Computed values

Crystal & Space group & Functional & Electronic dielectric constant \\
\hline
orthorhombic Gd$_{2}$WO$_{6}$ & P2$_{1}$2$_{1}$2$_{1}$, orthorhombic & HSE06, on the structure from r2SCAN+U & 4.17 \\